Calculated properties

Compound	Symmetry	System	Functional	Remark	Local moment on the Si atom (charge +5, in its PAW sphere) [μB]	Local moment on the Si atom (charge +1, in its PAW sphere) [μB]	Local moment on the Si atom (charge 0, in its PAW sphere) [μB]	Local moment on the Si atom (charge -1, in its PAW sphere) [μB]
MgAl2O4 spinel	Fd-3m	Si on O's site	r²SCAN	the spin is unsure; this charge state isn't settled	0.10	0.80	0.48	0.23